Calculated properties

Crystal & Space group & Functional & Result \\
\hline
rhombohedral SnRb3Br6 & R-3, no. 148 & r2SCAN+rVV10 & electron effective mass in the ab plane 2.3 mₑ; c-axis electron effective mass 2.7 mₑ \\
rhombohedral CoZrF6 & R-3 & r2SCAN+U & electron effective mass in the ab plane 22 mₑ \\